Calculated properties

When wurtzite cadmium(II) oxide (type: rock salt) is calculated with the RPA on a second structure type (on r²SCAN's orbitals), the relative energy ΔE of the NaCl-type structure (RPA) is -68 meV per atom.